Calculations on a 5-layer stack of BN in Ab Ca Ab Ba Ac stacking (stacking written from the bottom layer up, anion sites capitalized) with HSE06 on r²SCAN+rVV10 geometries (remark: not checked against measurements) yield a conduction band minimum relative to the vacuum above (at M) of -0.902 eV, a share of the conduction band minimum on layer 1 from the bottom of 3 %, a share of the conduction band minimum on layer 2 from the bottom of 14 %, a share of the conduction band minimum on layer 3 from the bottom of 33 %, a share of the conduction band minimum on layer 4 from the bottom of 37 % and a share of the conduction band minimum on layer 5 from the bottom of 13 %. With rev-vdW-DF2 with spin-orbit coupling, we obtain for a 5-layer stack of MoS2 in AbA BcB CbC BcB AbA stacking (sites lettered from the bottom, anions in capitals) (remark: not checked against measurements) a conduction band minimum relative to the vacuum above (at 0.53 of the way from Γ to K) of -4.552 eV, a share of the conduction band minimum on layer 1 from the bottom of 12 %, a share of the conduction band minimum on layer 2 from the bottom of 24 %, a share of the conduction band minimum on layer 3 from the bottom of 28 %, a share of the conduction band minimum on layer 4 from the bottom of 24 % and a share of the conduction band minimum on layer 5 from the bottom of 12 %. With r²SCAN+rVV10, we obtain for a 5-layer stack of WS2 in AbA CaC AcA CaC AcA stacking (stacking written from the bottom layer up, anion sites capitalized) (remark: not checked against measurements) a conduction band minimum relative to the vacuum above (at 0.53 of the way from Γ to K) of -4.096 eV, a share of the conduction band minimum on layer 1 from the bottom of 4 %, a share of the conduction band minimum on layer 2 from the bottom of 21 %, a share of the conduction band minimum on layer 3 from the bottom of 35 %, a share of the conduction band minimum on layer 4 from the bottom of 29 % and a share of the conduction band minimum on layer 5 from the bottom of 10 %. With HSE06 on r²SCAN+rVV10 geometries, we obtain for a 5-layer stack of WSe2 in AbA CaC AbA BcB CbC stacking (sites lettered from the bottom, anions in capitals) (remark: not checked against measurements) a conduction band minimum relative to the vacuum above (at 0.53 of the way from Γ to K) of -3.646 eV, a share of the conduction band minimum on layer 1 from the bottom of 12 %, a share of the conduction band minimum on layer 2 from the bottom of 36 %, a share of the conduction band minimum on layer 3 from the bottom of 30 %, a share of the conduction band minimum on layer 4 from the bottom of 16 % and a share of the conduction band minimum on layer 5 from the bottom of 6 %. Calculations on a 5-layer stack of GaSe in AbbA BccB CaaC AbbA BccB stacking (stacking written from the bottom layer up, anion sites capitalized) with rev-vdW-DF2 with spin-orbit coupling (remark: not checked against measurements) yield a conduction band minimum relative to the vacuum above (at Γ) of -4.470 eV, a share of the conduction band minimum on layer 1 from the bottom of 19 %, a share of the conduction band minimum on layer 2 from the bottom of 25 %, a share of the conduction band minimum on layer 3 from the bottom of 25 %, a share of the conduction band minimum on layer 4 from the bottom of 19 % and a share of the conduction band minimum on layer 5 from the bottom of 12 %.